Computed values

Crystal  Space group  System  Theory  Calculated widest gap in the density of states around EF [eV]  Calculated highest occupied to lowest unoccupied eigenvalue gap [eV]
tetragonal Ga₄NPAs₂  #121  -  TASK  1.121  1.121
orthorhombic In₄AlAsSb₄  #44  P dopant on a Sb site (site 2 of 4), 1 out of 12  revPBE0+SOC  0.910  0.910